Simulation summary

Crystal	Symmetry	Case	Theory	Remark	Result
CsCl-type SrTe	Pm-3m	at 2 GPa	PBEsol	-	median photon energy hν for optical transitions 4.197 eV
Zr4MoN4	I4/m	-	LDA	-	density of states within about 0.2 eV of the Fermi energy 0.249 states/eV per atom
C₉H₅N	P1̄, #2	(001) biaxial strain, ε_∥ = +1.5%, ε_⊥ = 0	AK13	doubtful: a control may not isolate what it is meant to, or may not be quite as described	calculated E_gap 3.2 eV
Ba2AuO2Br	R-3m	-	HSE06	-	calculated E_gap 3.6 eV